compound  system  functional  remark  result
the gas-phase dissociative ionization e⁻ + S(OH)2 → S(OH) + OH⁺ + 2 e⁻  -  B2GP-PLYP-D3(BJ)//ωB97X-D3(BJ)  not checked against measurements  thermodynamic threshold energy at 0 K 15.96 eV
cubic aluminum arsenide  sulfur atom occupying an arsenic lattice site  HSE  this method missed its lab check  maximum stable charge state 1 e; lowest thermodynamically stable charge state 0.00 e
freestanding (101̄0)-oriented film of wurtzite AlN (P63mc, 6 cation layers thick)  2×1 cell, with 2 H2O taken up on each face per 31 Å² cell  one-shot HSE06 on r2SCAN+rVV10 orbitals and geometries  not checked against measurements; sensitive to the arrangement of H; the k-mesh can miss a band edge  Eea relative to the bulk conduction-band edge (mean of both sides) 2.03 eV
gas-phase dissociation GeMe3(SiMe3)⁺ → GeMe2(SiMe3)⁺ + CH3  -  ωB97M-V//ωB97X-D3(BJ)  not checked against measurements  0 K dissociation energy 1.51 eV
polar orthorhombic Hf₀.₅Zr₀.₅O₂ (space group Pca2_1) with 6.25% of the cations replaced by La and 3.12% of the anions replaced by F  stress-free, one quasi-random Hf15Zr15La2O62F2 cell  GGA-PBEsol  not checked against measurements  calculated VBM–CBM gap (counting any defect levels) 4.0 eV
Y-doped tetragonal (P42/nmc) ZrO₂ with Y on 6.25% of cation sites and compensating vacancies on 1.56% of O sites  clamped to the polar phase's (111) plane at -3% biaxial strain, in its own lowest orientation, one quasi-random Zr30Y2O63 cell  r²SCAN  the same calculation in r2SCAN+rVV10 missed its lab check; the tetragonal cell is distorted, and is tetragonal only on average  εr^S (static, mean) 26.6; strain-clamped static relative permittivity normal to the film, c axis at about 55° to the normal 27.6; smallest principal static relative permittivity, strain-clamped 18.1; second-largest principal static permittivity at constant strain 29.8; greatest principal value of the static relative permittivity tensor at zero strain change 32.1
AlMe3 adsorbed on β-Si3N4(0001) with 6.0 Si-H and 6.0 NH per nm²  coverage 0.67 per nm², intact  ωB97M-V//r2SCAN+rVV10  not checked against measurements; counts from the monomer, though the vapour can be largely dimers  adsorption energy E_ads (negative = exothermic) -1.06 eV
clean Pt(111)  MoO2Cl2 adsorbed on a full inhibitor layer of aniline (bound by aniline → aniline*; 1.8 per nm²), 1.67 nm² cell  transition-state theory on r2SCAN+rVV10  not checked against measurements; with estimated vibrations  Arrhenius parameter Ea of molecular desorption at 400 °C 1.41 eV; log10 of the pre-exponential for desorption of the adsorbed molecule without reaction, in s⁻¹, at 400 °C 17.4; log10 k_des (k_des in s⁻¹) for desorption of the intact molecule at 250 °C 3.7; log10 k_des (k_des in s⁻¹) for desorption of the intact molecule at 400 °C 6.8; log10 k_des (k_des in s⁻¹) for desorption of the intact molecule at 550 °C 8.7